DFT results

ωB97M-V//ωB97X-D3(BJ) run on the gas-phase dissociation Ir(O)H⁻ → IrO + H⁻ (remark: not checked against measurements; a ground state's spin is unsure) finished: ΔE of dissociation at 0 K = 4.28 eV
ωB97M-V//ωB97X-D3(BJ) run on Fe(CO)2⁺ formation from gaseous FeBr(CO)2⁺ by neutral loss of Br (remark: not checked against measurements) finished: ΔE of dissociation at 0 K = 2.22 eV
ωB97M-V//ωB97X-D3(BJ) run on gas-phase dissociation Si(NMe2)(OMe)2⁺ → Si(NMe2)(OMe) + OCH3⁺ (rearranged) (remark: not checked against measurements) finished: ΔE of dissociation at 0 K = 4.23 eV
ωB97M-V//ωB97X-D3(BJ) run on fragmentation of gas-phase CoCl(OH)⁺ to OH⁺ and neutral CoCl (remark: not checked against measurements) finished: ΔE of dissociation at 0 K = 6.84 eV